{"compound": "NH3 adsorbed on bare β-Mo2N(001)", "system": "coverage 0.69 per nm², intact", "method": "r2SCAN+rVV10", "remark": "the surface is metastable, as it has a lower form", "shortest bond from adsorbate N to surface Mo [Å]": 2.27, "largest change in N-H bond length on adsorption [Å]": 0.003}
{"compound": "EtNH2 adsorbed on bare Mo(110)", "system": "associative (non-dissociative) adsorption at 0.89 nm⁻²", "method": "r2SCAN+rVV10", "shortest bond from adsorbate N to surface Mo [Å]": 2.29, "largest change in C-N bond length on adsorption [Å]": 0.017}